First-principles data

According to r2SCAN, Ag2BrCl in P4/mmm has an atomic volume of 22.8 Å^3/atom.